Simulation summary

| Formula | Symmetry | System | Method | Remark | Result |
|---|---|---|---|---|---|
| amorphous In-Ga-Zn oxide (In:Ga:Zn = 5:1:6) | - | O atom (neighbours Zn at 1.92 Å (which has 4 O), Zn at 1.94 Å (4 O), In at 2.20 Å (4 O), In at 2.30 Å (6 O); 2.79 Å from the defect) at an O vacancy (charge +1; the missing O was bonded to 1 In, 1 Ga and 2 Zn; nearest metals Ga at 1.9 Å, In at 2.0 Å, Zn at 2.0 Å, Zn at 2.8 Å and Zn at 2.9 Å) | HSE06 on r2SCAN geometries | not checked against measurements; a learned potential made the glass; it may ionize in a larger cell; this form is never the stable one in HSE06 | isotropic ¹⁷O hyperfine coupling -41.0 MHz; principal ¹⁷O hyperfine value (smallest in size) -32.8 MHz; principal ¹⁷O hyperfine value (middle in size) -32.9 MHz; principal ¹⁷O hyperfine value (largest in size) -57.3 MHz |
| Ta_5/MgO(100) (clean surface) | - | lowest form found, unreacted with the surface | PBEsol | the same calculation in r2SCAN+rVV10 missed its lab check; the program warned about an electronic state | binding energy per atom against isolated adatoms (positive if bound) 3.84 eV; energy to detach one atom as an isolated adatom 5.16 eV; energy per atom relative to the bulk metal 2.88 eV; binding energy per atom against free atoms (positive if bound) 6.05 eV; energy to split into adsorbed clusters of 3 and 2 atoms 6.47 eV |
| electron-induced ion-pair dissociation of gaseous InCl3(PH3) into PH3⁺ and InCl3⁻ | - | - | r2SCAN-D4//ωB97X-D3(BJ) | not checked against measurements | thermochemical threshold energy at 0 K 7.86 eV |
| clean (110)-oriented InP surface | - | reaction H2O(g) → OH* + H* (dissociative adsorption; OH goes to the In atom and H to the P atom) at two top atoms that surface each other across a trough (bare In and bare P), 1.47 nm² cell | r2SCAN+rVV10 | - | O-In distance at the transition state (a bond that the reaction forms) 2.15 Å; H-P distance at the transition state (a bond that the reaction forms) 1.54 Å; O-H distance at the transition state (a bond that the reaction breaks) 1.56 Å; lower bound on the transition state's imaginary frequency 460 cm-1 |
| a regular Si-O bond near the interface of amorphous HfO2 on amorphous SiO2 | - | 1.3 Å into the amorphous SiO2 from interface 1, total charge 0, reaction: Si-O + HF → Si-F + H-O | r2SCAN+rVV10 | one path at one site in one model; an end point may not be fully relaxed; more than one step, with one saddle converged; not checked against measurements | energy of the transition state relative to the neutral site alone and HF in the gas 1.04 eV |
| gaseous NiH2⁺ | - | doublet, rearranged, cation of: nickel dihydride | ωB97X-D3(BJ) | - | harmonic wavenumber (mode 1 of 3 in ascending order) 1198 cm-1; harmonic wavenumber (mode 2 of 3 in ascending order) 1413 cm-1; harmonic wavenumber (mode 3 of 3 in ascending order) 3858 cm-1 |
| Al on In's site with added H near the interface of amorphous Al2O3 on bixbyite In2O3(001) | - | 6.6 Å into the bixbyite In2O3 from interface 1 | HISS | one site in one model; shallow levels aren't counted; its depth differs with its charge | stable charge with the Fermi level at the VBM of bixbyite In2O3 3 e; stable charge with the Fermi level at the CBM of bixbyite In2O3 1 e |
| clean C54-TiSi2(001) | - | Si atom (in SiH2; bonded to 2 H, and to 2 Si and Ti of the surface) of reacted SiH2I2 (split into SiH2 (on Si and Ti) and 2 × I (on Ti)), coverage 0.64 per nm² | RPBE ΔSCF on r2SCAN+rVV10 geometries | its lab check passed, but had no case like this; the thin slab distorts; the surface is metastable, as it has a lower form; other products may be lower | core-level Si 2p3/2 binding energy (from the Fermi level, calibrated to one measured line) 99.45 eV; core-level Si 2p3/2 binding-energy shift (relative to the substrate's own line) 0.37 eV |
| MoRhP | Pnma | r2SCAN structure, axes b < a < c | PBEsol + Boltzmann transport with a constant mean free path | the same calculation in r2SCAN missed its lab check; the mean Hall coefficient's sign depends on the scattering that is assumed; so anisotropic that a polycrystal's value can lie far from the mean | ordinary weak-field Hall coefficient at 295 K (negative if electron-like) (field along a) 6.44 ×10⁻¹⁰ m³/C; ordinary weak-field Hall coefficient at 295 K (negative if electron-like) (field along b) -14.8 ×10⁻¹⁰ m³/C; ordinary weak-field Hall coefficient at 295 K (negative if electron-like) (field along c) -5.22 ×10⁻¹⁰ m³/C; ordinary weak-field Hall coefficient at 295 K (negative if electron-like) (averaged over directions) -4.51 ×10⁻¹⁰ m³/C |
| lutetium-doped ZrO2 in the polar Pca2_1 phase, Lu on 18.8% of cation sites with compensating V_O on 4.69% of O sites | - | stress-free, one quasi-random Zr26Lu6O61 cell, single domain, axis 1 the long one and 3 along the polarization as counted from fluorite | PBEsol | not checked against measurements; the polar phase is strongly distorted | elastic constant C11 307 GPa; elastic constant C22 377 GPa; elastic constant C33 353 GPa; elastic constant C23 127 GPa; elastic constant C13 86 GPa; elastic constant C12 129 GPa |
| (110) surface of molybdenum with a 2×1 superstructure of oxygen in threefold hollows at half-monolayer coverage | - | surface Mo atom (bonded to 2 O and 10 Mo, and to F of the adsorbate; 1.1 Å below the adsorbate-free surface's top heavy atom; one of 2 alike) beside reacted XeF2 (split into Xe (with no bond to the surface) and 2 × F (on Mo)), coverage 0.89 per nm² | r2SCAN+rVV10 | other products may be lower | shortest bond length Mo-O 2.03 Å; longest bond length Mo-O 2.06 Å; shortest bond length Mo-Mo 2.68 Å; longest bond length Mo-Mo 3.21 Å; bond length Mo-F (to the adsorbate) 2.28 Å |
| SiH4 on the fluorinated β-Ga2O3(010) surface carrying 2.9 terminal and 8.7 bridging F atoms per nm² | - | coverage 0.73 per nm², intact | RPA@PBEsol//r2SCAN+rVV10 | not checked against measurements; the surface is metastable, as it has a lower form | adsorption energy (negative if bound) -0.44 eV |
| NiAl(110) with 1.1 F per nm² on its terrace | - | etch step *NiF + *F → NiF2(g) (the Ni is an adatom, and takes F from the terrace), 0.92 nm² cell | r2SCAN+rVV10 | the open-shell product is less sure | zero-point correction to the reaction energy (to the separated products) -0.02 eV |
| the reaction Sc(C2H5)Cl2* → ScCl2* + C2H5* on Al/Sc-terminated Al3Sc(111) | - | - | r2SCAN+rVV10//rev-vdW-DF2 | this method puts whole depositions too far uphill | reaction energy (each species adsorbed separately) 0.03 eV |
| the gas-phase reaction Ga(NHMe)3 → Ga(NHMe)2 + NHMe | - | - | a collision-limit estimate on r2SCAN-D4//PBE0-D3(BJ) | not checked against measurements | log10 of an upper bound on the high-pressure rate constant in s⁻¹ (200 °C) -14.9; log10 of an upper bound on the high-pressure rate constant in s⁻¹ (300 °C) -8.9; log10 of an upper bound on the high-pressure rate constant in s⁻¹ (400 °C) -4.7 |
| interstitial O in amorphous In-Ga-Zn oxide (In:Ga:Zn = 2:1:2) | - | at a site where it rests at charge 0 as a peroxide ion, with O bonded to Zn at 1.95 Å, In at 2.14 Å, and O bonded to In at 2.17 Å, In at 2.34 Å | HISS | a learned potential made the glass; not checked against measurements, and a related check on crystals missed; one site in one model | transition level below conduction band (0/-2) 0.89 eV; transition level above valence band (0/-2) 2.43 eV |